With RPBE//r2SCAN+rVV10, we obtain for the ligand transfer O* + NbCl5 → O-NbCl4* + Cl*, which hands Cl to a top Si atom (originally bonded to 4 O) on amorphous SiO2 bearing 1.4 free OH groups per nm² (1.45 nm² cell) (remark: not checked against measurements; one patch of a glass that a learned potential made; the site is in a strained three-membered ring; the surface is metastable, as it has a lower form) an energy of adsorption before the reaction step (negative if bound) of 0.14 eV and a reaction energy ΔE_r from the isolated reactants to the product of -0.24 eV.

With HSE06-D3(BJ)//r2SCAN+rVV10 with a ωB97M-V cluster correction, we obtain for the reaction N-H* + Zr(NMe2)4 → N-Zr(NMe2)3* + HNMe2 (first ligand exchange) on Si(100)-(2×1), with one NH2 and one H on each dimer, and every NH2 on the same side of the row (1.18 nm² cell) (remark: not checked against measurements) an energy change on reactant adsorption (adsorbed minus separated) of -1.07 eV, an overall reaction energy ΔE (isolated reactants → isolated products) of -0.71 eV, an energy of the adsorbed products relative to the separated reactants, prior to desorption of -1.41 eV and a desorption energy of the gas-phase product of 0.70 eV.